Crystal	Symmetry	System	Theory	m$_{e}$* [m_e]
NbSe2Br2	C2/m	sheet, 1 layer	r2SCAN+D3(BJ)	0.94